First-principles data

Task: estimate the SevenNet-l3i5 (machine-learned potential) result for the (111) surface of Sc6In2O (space group Fm-3m) (20.5 Å film).
Answer: surface energy 0.90 J/m2